Calculated properties

| Compound | Space group | Theory | Remark | Relative total energy (Cmcm phase taken as zero) [meV atom⁻¹] |
|---|---|---|---|---|
| MgTi2O5 (magnesium dititanate) | Pmmn | GFN1-xTB (tight binding) | - | 103.2 |
| GeS (germanium(II) sulfide) | P6_3mc | DFT (LDA) | - | 182.1 |
| cubic strontium hafnium oxide | - | DFT-r2SCAN | doubtful: it includes the strain energy of another functional's geometry | 25.50 |
| α-SnSe | Pnma | rVV10 | - | -10.09 |